Simulation summary

Crystal; Symmetry; System; Functional; Remark; Result
surface reaction Ti(CH3C(CH3)O)(ads) → Ti(ads) + CH3C(CH3)O(ads) on TiN(100), N/Ti-terminated; -; -; r2SCAN+rVV10//rev-vdW-DF2; this method puts whole depositions too far uphill; reaction energy with each species adsorbed separately 1.61 eV
a regular Ga-O bond near the interface of amorphous HfO2 on amorphous InGa3Zn2O8; -; 1.6 Å into the amorphous InGa3Zn2O8 from interface 2, total charge 0, reaction: Ga-O + H2O → Ga-OH + H-O; r2SCAN + transition-state theory with a kT/h prefactor; "one path at one site in one model; not checked against measurements"; "log₁₀ of the forward reaction rate (s⁻¹) including zero-point energy at 125 °C -15.9; log₁₀ of the forward reaction rate (s⁻¹) including zero-point energy at 400 °C -3.9; decadic logarithm of the ZPVE-corrected rate constant of the reverse reaction in s⁻¹ at 125 °C -14.4; decadic logarithm of the ZPVE-corrected rate constant of the reverse reaction in s⁻¹ at 400 °C -3.0"
Ag_2 on Ru(0001)-(2×2)-O (0.25 ML, hcp sites); -; lowest form found, unreacted with the surface; r2SCAN+rVV10; "this method missed its lab check; the slab's magnetism may be an artefact"; "binding energy per atom relative to isolated adatoms (positive = bound) 0.09 eV; detachment energy of one atom to an isolated adatom 0.18 eV; E_f/atom, referenced to the bulk metal 0.50 eV; binding energy per atom relative to free atoms (positive = bound) 2.67 eV"
gas-phase reaction PH2(SiH3) → PH2 + SiH3; -; -; r2SCAN-D4//PBE0-D3(BJ); -; BDE at 298 K 279.9 kJ mol⁻¹
an isolated pair of neutral Al and Ti atoms; -; lowest electronic state found, relative to the separate atoms; scalar-relativistic Hartree-Fock; not checked against measurements; "interaction energy at a separation of 1 Å 73.56 eV; interaction energy at a separation of 1.1 Å 48.65 eV; interaction energy at a separation of 1.2 Å 32.96 eV; interaction energy at a separation of 1.3 Å 22.62 eV; interaction energy at a separation of 1.4 Å 15.97 eV; interaction energy at a separation of 1.5 Å 11.64 eV"
AlAs; -; interstitial Ru atom; DD-RSH-CAM; "a lower state may be missing; less sure for a partly filled d or f shell; this method missed its lab check"; "trap level E_t − E_v (+/2+) 0.44 eV; trap depth E_c − E_t (+/2+) 1.80 eV; trap level E_t − E_v (0/+) 0.92 eV; trap depth E_c − E_t (0/+) 1.31 eV"
HfZrO4; Pc; C on O's site, polar orthorhombic phase, Hf and Zr in alternate (001) planes, charge +3, spin 1/2, on the O site with 2 Hf and 2 Zr at a mean 2.19 Å, about C1 symmetry, nucleus: O with 1 C at 1.38 Å, 2 Zr at 2.16 to 2.48 Å and 1 Hf at 2.29 Å, 1.38 Å from the atom with the most spin; HSE06; -; "a_iso(¹⁷O) -9.61 MHz; uniaxial hyperfine constant b of the oxygen-17 nucleus (A∥ = a + 2b) -15.5 MHz; ¹⁷O quadrupole coupling constant -6.62 MHz; asymmetry parameter η 0.52; local spin population from Voronoi analysis 0.090 electrons; integrated s spin density inside the atomic PAW sphere 0.001 electrons"
columnar-ordered La-substituted wurtzite AlN (La on 16.7% of cation sites, filled columns parallel to the c axis); -; stress-free, Al40La8N48 cell, uniform polarization reversal through the layered hexagonal structure; LDA; not checked against measurements; "polarisation switching barrier 295.0 meV per formula unit; energy of the switched state referenced to the as-built state, dopants staying on the same sites -0.2 meV per formula unit; ferroelectric polarization P_s along c, half of the total reversal 2P_s 122.1 μC/cm²"
AlHBr2 on Al-terminated gamma-TiAl(110); -; -; rev-vdW-DF2; -; "ΔZPE of adsorption 0.03 eV; q_Bader(ads) -1.30 e; ΔΦ upon adsorption (1 adsorbate per 1.37 nm²) 0.37 eV; highest unscaled harmonic adsorbate frequency ω_max 1276 cm⁻¹"
gas-phase reaction SnMe3(OMe) → SnHMe3 + HCHO; -; -; CCSD(T)//PBE0-D3(BJ); not checked against measurements; enthalpy of activation at 298 K (one step) 219.4 kJ mol⁻¹
adsorbate-free anatase TiO2(101); -; "etch step *TiCl + HCl(g) → *TiCl-Cl + H (on 1 O) (HCl splitting its H-Cl bond; once the site has reacted with 1 HCl), 1.16 nm² cell"; RPBE//r2SCAN+rVV10; not checked against measurements; initial-state adsorption energy E_ads (negative values indicate binding) -0.11 eV
native copper oxide modeled as Cu2O(100) with 5.6 bridging OH nm⁻²; -; "reaction Hf(NMe2)4 → Hf(NMe2)3* + NMe2* (Hf(NMe2)4 = tetrakis(dimethylamido)hafnium) at a full inhibitor layer of butylphosphonic acid (bound by BuPO3H2 + OH* → PC4H10O3* + H2O; 5.6 per nm²), 1.43 nm² cell, gas at 10 Pa"; transition-state theory on r2SCAN+rVV10; "not checked against measurements; a surface atom is drawn up, over an unknown barrier; an inhibitor lifts off the surface, over an unknown barrier; from a constrained structure, not a true saddle; includes a rearrangement of the surface; its electronic state is in doubt; the final products' energy is unknown; with estimated vibrations"; "log10 of the site-normalized net reaction rate in s⁻¹ at 150 °C, with competing channels neglected -77.0; log10 of the site-normalized net reaction rate in s⁻¹ at 250 °C, with competing channels neglected -63.2; log10 of the site-normalized net reaction rate in s⁻¹ at 350 °C, with competing channels neglected -53.8"
hydroxylated monoclinic ZrO2(-111) with 4.5 bridging OH nm⁻²; -; reaction OH* + EtOH → OEt* + H2O (EtOH = ethanol), 1.33 nm² cell, gas at 10 Pa; transition-state theory on ωB97M-V//r2SCAN+rVV10; "not checked against measurements; an upper limit"; "Arrhenius activation energy for product desorption into the gas phase at 250 °C 1.21 eV; log10 k_des (k_des in s⁻¹) for the gaseous product at 250 °C 5.3"
gaseous FeI2(CO); -; name: carbonyldiiodoiron; binary-encounter-Bethe (BEB) theory on Hartree-Fock orbitals with an ωB97M-V threshold; "not checked against measurements; its ionization threshold is unsure; Hartree-Fock's electronic state may differ from DFT's"; "k_ion (Maxwellian electrons, k_BT = 2 eV) 8.5e-16 m³/s; k_ion (Maxwellian electrons, k_BT = 3 eV) 6e-15 m³/s; k_ion (Maxwellian electrons, k_BT = 5 eV) 3.2e-14 m³/s; k_ion (Maxwellian electrons, k_BT = 10 eV) 1.4e-13 m³/s"
gaseous SnH2(PMe3); -; name: dihydrido(trimethylphosphine)tin; ωB97X-D3(BJ); -; "net Hirshfeld charge on the Sn atom -0.05 e; Hirshfeld charge on each terminal H atom bonded to the central Sn -0.15 e; Hirshfeld charge on the trimethylphosphine ligand 0.35 e"
amorphous In-Zn oxide (In:Zn = 1:3); -; "Zn atom (bonded to 4 O; 3.86 Å from the defect) at interstitial H (charge -1; as a hydroxyl; nearest metals In at 2.3 Å, Zn at 2.4 Å, Zn at 2.6 Å, In at 2.7 Å and Zn at 2.7 Å)"; r2SCAN; "not checked against measurements; a learned potential made the glass; it may ionize in a larger cell; metals trap two of the electrons, and in HSE06 such forms are almost never as stable as charge +1; without the cell's charged background, about 0.2 eV higher per unit of positive charge; with the core hole its sign may differ"; "initial-state contribution to the Zn 1s binding energy shift from the average over Zn atoms in the defect-free film -0.04 eV; Zn 1s binding energy shift in the initial-state approximation, relative to the same atom without the defect 0.10 eV"
bond scission in SiHF* yielding SiF* + H* on hexagonal MoSi2(10-11) terminated by Si atoms; -; -; harmonic transition-state theory on r2SCAN+rVV10//rev-vdW-DF2; "the same calculation in rev-vdW-DF2 missed its lab check on barriers; an earlier saddle may be higher; no saddle was found on the path"; "log₁₀ of the forward rate constant k_f (s⁻¹) at 200 °C 12.7; log₁₀ of the forward rate constant k_f (s⁻¹) at 300 °C 12.8; log₁₀ of the forward rate constant k_f (s⁻¹) at 400 °C 12.9; log10 of the reverse rate constant in s⁻¹ at 300 °C, per site at unit coverages 8.0"
gas-phase dissociative ionization e⁻ + InMe2(OSiMe3) → InMe2 + OSiMe3⁺ (rearranged) + 2 e⁻; -; -; B2GP-PLYP-D3(BJ)//ωB97X-D3(BJ); not checked against measurements; thermochemical reaction threshold ΔE(0 K) 10.21 eV
monoclinic HfO2; P21/c; W on Hf's site, charge 0, spin 1, about C1 symmetry, nucleus: O with 1 W at 2.13 Å and 3 Hf at 2.14 to 2.25 Å, 2.13 Å from the atom with the most spin; DD-PBE0 on HSE06 geometries; -; "a_iso(¹⁷O) -0.36 MHz; uniaxial hyperfine constant b of the oxygen-17 nucleus (A∥ = a + 2b) -2.62 MHz; ¹⁷O quadrupole coupling constant -1.94 MHz; local spin population from Voronoi analysis 0.058 electrons"
bare NiAl(110); -; "surface Ni atom (bonded to 6 Al and 4 Ni, and to C of the adsorbate; level with the adsorbate-free surface's top heavy atom) beside intact adsorbed hexafluoroacetylacetone (enol), coverage 1.08 per nm²"; PBEsol ΔSCF on r2SCAN+rVV10 geometries; its lab check passed, but had no case like this; "Fermi-referenced Ni 2p3/2 XPS binding energy calibrated to a single measured peak 852.91 eV; Ni 2p3/2 BE shift from the substrate signal 0.04 eV"
amorphous multicomponent oxide with In, Ga and Zn cations in a mole ratio of 5:1:3; -; "Zn atom (bonded to 6 O; 2.58 Å from the defect) at interstitial H (charge +1; as a hydroxyl; nearest metals In at 2.6 Å, Zn at 2.6 Å, In at 2.6 Å, In at 2.6 Å and In at 2.7 Å)"; r2SCAN; "not checked against measurements; a learned potential made the glass; without the cell's charged background, about 0.2 eV higher per unit of positive charge; with the core hole its sign may differ"; "initial-state contribution to the Zn 1s binding energy shift from the average over Zn atoms in the defect-free film -0.20 eV; Zn 1s binding energy shift in the initial-state approximation, relative to the same atom without the defect 0.22 eV"
clean W(100); -; one impact of a neutral 15 eV He atom, incident along the normal, on a line that passes 0.53 Å from W at the top and 1.73 Å from W 1.5 Å below the top, slab at 0 K; r2SCAN molecular dynamics; "not checked against measurements; one trajectory, not a mean"; final number of broken substrate bonds 0.00
the gas-phase oxidative addition Ir(acac)(cod) + NH3 → IrH(acac)(NH2)(cod); -; acac: acetylacetonate, cod: 1,5-cyclooctadiene; transition-state theory with Eckart tunneling on r2SCAN-D4//ωB97X-D3(BJ); "the same calculation in ωB97M-V missed its lab check on rates; may be far slower at low pressure"; "log₁₀ of the second-order rate constant (cm³ molecule⁻¹ s⁻¹) in the infinite-pressure limit at 100 °C -29.8; log₁₀ of the second-order rate constant (cm³ molecule⁻¹ s⁻¹) in the infinite-pressure limit at 200 °C -26.4; log₁₀ of the second-order rate constant (cm³ molecule⁻¹ s⁻¹) in the infinite-pressure limit at 300 °C -24.1; log₁₀ of the second-order rate constant (cm³ molecule⁻¹ s⁻¹) in the infinite-pressure limit at 400 °C -22.4"
Si; -; Zn at a substitutional site, neutral, 2 unpaired electrons, 1e20 defects/cm³; HSE06 (partly with r2SCAN force constants) + T-matrix and Boltzmann transport; "the same calculation in r2SCAN missed its lab check; leaves out scattering by the defect's spin or reorientation; rough, as its electronic state depends on the k-points"; "⟨τ_ph-def⁻¹⟩ at 1 THz (mass difference only) 0.049 ns⁻¹; ⟨τ_ph-def⁻¹⟩ at 1.5 THz (mass difference only) 0.29 ns⁻¹; ⟨τ_ph-def⁻¹⟩ at 2 THz (mass difference only) 1.2 ns⁻¹; ⟨τ_ph-def⁻¹⟩ at 3 THz (mass difference only) 20 ns⁻¹; ⟨τ_ph-def⁻¹⟩ at 4 THz (mass difference only) 67 ns⁻¹; ⟨τ_ph-def⁻¹⟩ at 6 THz (mass difference only) 33 ns⁻¹"
clean Pt(111); -; one impact of a neutral 6.8 eV Xe atom, incident at 30° from the normal, on a line that passes 1.76 Å from Pt at the top and 1.02 Å from Pt at the top, slab at 0 K, depths below the host's highest atom, negative above it; r2SCAN molecular dynamics; one trajectory, not a mean; "kinetic energy of the target slab 1.3 fs into the simulation 0.00 eV; kinetic energy of the target slab 24 fs into the simulation 0.00 eV; kinetic energy of the target slab 44.4 fs into the simulation 0.00 eV; kinetic energy of the target slab 64.9 fs into the simulation 0.00 eV; kinetic energy of the target slab 86.5 fs into the simulation 0.09 eV; kinetic energy of the target slab 96.5 fs into the simulation 0.40 eV"
OH-terminated amorphous Al2O3 (7.2 OH nm⁻²); -; "surface O atom (bonded to H and Al, and to Ti of the adsorbate; 0.7 Å below the adsorbate-free surface's top heavy atom) beside intact adsorbed TiI4, coverage 0.90 per nm²"; PBEsol ΔSCF on r2SCAN+rVV10 geometries; "its lab check passed, but had no case like this; one small patch, and a learned potential made the glass; the surface is metastable, as it has a lower form; partly dissociated, with a bond stretched by over 18%; a bond of the surface opens"; "binding energy E_b of the oxygen 1s level with respect to the vacuum level of the surface without adsorbates (calibrated to one measured line) 536.64 eV; O 1s BE shift from the substrate signal 0.60 eV"
O vacancy with one H inside, in amorphous GaZnO (cation ratio Ga:Zn = 1:5); -; charge +1, with H bonded to Zn at 1.68 Å, Zn at 1.90 Å, Zn at 2.09 Å, and 2.65 Å from the nearest O; r2SCAN; "a learned potential made the glass; this method's wavenumbers just missed their lab check"; "harmonic ν_max of H 1400 cm⁻¹; Q_B(H) -0.47 e"
bare Mo(110); -; "Mo(CO)6 adsorbed on a full inhibitor layer of butanal (bound by butanal → C4H7O* + ½ H2; 5.9 per nm²), 1.54 nm² cell"; rev-vdW-DF2//r2SCAN+rVV10; not checked against measurements; energy of molecular adsorption, with negative values meaning bound -0.39 eV
dissociative electron capture by gaseous SbH2(SH) to give SbH(SH)⁻ and atomic hydrogen; -; -; CCSD(T)//ωB97X-D3(BJ); not checked against measurements; thermochemical reaction threshold ΔE(0 K) 1.13 eV
amorphous AlN; -; one Kr atom, at one cell's bottleneck, centred 0.98 Å from the nearest atom of the undisturbed glass, closest contact Kr to Al 2.46 Å; r2SCAN on r2SCAN+rVV10 geometries; "not checked against measurements; a learned potential made the glass; bonds of the glass change; a lower path may be missing"; "activation energy for permeation, from the gas phase to the top of the easiest path through the glass 9.57 eV; diffusion activation energy E_D (maximum along the most favourable pathway through the glass, measured from the most stable site) 5.62 eV"
the gas-phase silylation SiH3N(CH3)2 + SiH2Cl2 → CH3N(CH3)SiH2SiHCl2 + H2; -; -; CCSD(T)//ωB97X-D3(BJ); not checked against measurements; H(TS) − H(separated reactants) at 298 K on the singlet (S = 0) surface 232.3 kJ mol⁻¹
gas-phase ion-pair formation e⁻ + SnH2(SiH3) → SnH2⁺ (as loosely held pieces) + SiH3⁻ + e⁻; -; -; r2SCAN-D4//ωB97X-D3(BJ); not checked against measurements; thermochemical reaction threshold ΔE(0 K) 8.32 eV